Simulation summary

Compound & Symmetry & Method & Result \\
\hline
Ge8Se7Te & C2/m & PET-OMAD-S (machine-learned potential) & Hill shear modulus 32.03 GPa; Hill Young's modulus E_H 81.80 GPa; Poisson's ratio (Hill) 0.277; isotropic aggregate V_P 4.177 km s⁻¹; transverse wave speed c_T in a polycrystalline solid 2.320 km s⁻¹; Debye temperature derived from elastic moduli 274.6 K \\
Ga2TeSe & R3m & PET-OMat-S+D3(BJ) (machine-learned potential) & Hill shear modulus 18.34 GPa; Hill Young's modulus E_H 45.37 GPa; elastic constant C11 78.42 GPa; elastic constant C12 21.12 GPa; elastic constant C13 11.23 GPa; elastic constant C33 36.32 GPa \\
V2Mo2O11 & R-3m & MACE-MPA-0+D3(BJ) (machine-learned potential) & Hill shear modulus 28.38 GPa; Hill Young's modulus E_H 70.66 GPa; elastic constant C11 144.2 GPa; elastic constant C12 49.60 GPa; elastic constant C13 21.02 GPa; elastic constant C33 39.01 GPa \\
zinc-blende SiGe & F-43m & PET-OMAD-S (machine-learned potential) & Hill shear modulus 46.46 GPa; Hill Young's modulus E_H 116.0 GPa; elastic constant C11 121.0 GPa; elastic constant C12 54.41 GPa; elastic constant C44 58.06 GPa \\